First-principles data

When a Sn dopant on a Ga site next to H at an interstitial site in gallium arsenide (GaAs) (charge 0, C3v symmetry) is calculated with r²SCAN, the bond length H-Sn (at the defect, 64-site cell, one k-point) is 1.815 Å and the net spin moment is 0 μB.